{"compound": "(111) Ni2Si surface", "space_group": "Fm-3m", "system": "6.1 Å film", "method": "MACE-MPA-0 (machine-learned potential)", "surface energy [J/m²]": 1.40}